Calculated properties

r2SCAN run on yttrium at the coincidence-lattice interface between the (110) face of Mo and the (001) face of TiN, Γ = 1/0.84 atoms/nm², 12:10 interface supercell, twisted by 26.2°, TiN lattice strained -1.9% and -4.1% (remark: not checked against measurements; an idealized interface, with no sites tried inside the TiN; the fracture surfaces are metastable) finished: free-surface segregation energy of a solute from a substitutional site in bulk Mo to the Mo fracture surface (negative if bound) = -3.38 eV
r2SCAN run on Au at the Σ3 (112)[1-10] symmetric tilt grain boundary in bcc Mo, one solute atom per 0.73 nm² (remark: not checked against measurements) finished: ΔE_seg,FS from substitutional bulk Mo, solute in as-cleaved position, negative if bound = -1.85 eV
r2SCAN run on Ga at the coincidence interface of Mo(110) with β-Si3N4(0001), one solute atom per 1.05 nm², matched at 15:2 surface cells, rotated by 19.5°, Si3N4 strained by 3.6% and 1.5% (remark: not checked against measurements; an idealized interface, with no sites tried inside the Si3N4; the fracture surfaces are metastable; may not be fully relaxed) finished: free-surface segregation energy of a solute from a substitutional site in bulk Mo to the Mo fracture surface (negative if bound) = -1.36 eV
r2SCAN run on germanium at the coincidence-lattice interface of molybdenum (110) with the oxygen-terminated (0001) face of α-quartz SiO₂, Γ = 1/1.19 atoms/nm², 17:6 interface supercell, twisted by 4.7°, SiO₂ lattice strained -0.9% and -4.3% (remark: not checked against measurements; an idealized interface, with no sites tried inside the SiO2; the partner has distorted; the conductor would break within itself first; the fracture surfaces are metastable; the bare oxygen-rich face may have a lower form) finished: free-surface segregation energy of a solute from a substitutional site in bulk Mo to the Mo fracture surface (negative if bound) = -3.19 eV
r2SCAN run on Ge segregant at the Ta-terminated Mo(110)/WC-type TaN(0001) coincidence interface, Γ = 1/1.05 atoms/nm², 15:14 interface supercell, twisted by 0.4°, TaN lattice strained 1.4% and -0.7% (remark: not checked against measurements; an idealized interface, with no sites tried inside the TaN; the host has moments that may be an artifact) finished: free-surface segregation energy of a substitutional solute in bulk molybdenum, segregated to the TaN fracture surface (negative if bound) = -1.25 eV